Computed values

- 2H-AlN, interstitial carbon, charge state 0, Cs symmetry: r²SCAN (remark: the ground state's spin is unsure) C-N bond distance at the defect site 1.311 Å, total magnetic moment (spin contribution) 2 μ_B
- hydroxylated (-111) surface of monoclinic HfO2 with 2.3 terminal and 2.3 bridging OH groups per nm², C atom (in C6H6N; bonded to N and 2 C) of the adsorbed product of the step OH* + aniline → NHPh* + H2O, surface coverage 0.76 nm⁻²: r2SCAN+rVV10 (remark: the product may have lower forms) d(C–N) 1.39 Å, C–C bond length 1.41 Å, vertical distance above the highest heavy atom of the adsorbate-free surface 0.9 Å
- α-Al2O3, complex of nitrogen at the oxygen position and carbon at the aluminum position, C1-symmetric defect with net charge 0: HSE06 at r2SCAN's lattice C-N bond distance at the defect site 1.292 Å
- beta-Si3N4, complex of hafnium at the silicon position and carbon at the silicon position, net charge -1, C1 with pseudo-Cs symmetry: PBEsol at r2SCAN's lattice smallest bond length r(C–N) at the defect centre 1.375 Å
- p(2×2)-O/Ir(111) (0.25 ML, fcc hollow), C atom (in C5H4N; bonded to N and C, and to O of the surface) of reacted pyridine (split into C5H4N (on Ir and O) and H (on Ir)), surface coverage 0.98 nm⁻²: r2SCAN+rVV10 (remark: other products may be lower) d(C–N) 1.37 Å, C–C bond length 1.41 Å, d(C–O_surf) 1.29 Å, vertical distance above the highest heavy atom of the adsorbate-free surface 1.5 Å
- α-cristobalite SiO2(101) surface with 4.9 single silanol groups per nm², C atom (in C10H24N3W; bonded to N and 3 C; one of 2 alike) of the adsorbed product of the step O-H* + W(NtBu)2(NMe2)2 → O-W(NtBu)2(NMe2)* + HNMe2, surface coverage 0.61 nm⁻²: r2SCAN+rVV10 (remark: the product may have lower forms) d(C–N) 1.45 Å, C–C bond length 1.53 Å, vertical distance above the highest heavy atom of the adsorbate-free surface 2.6 Å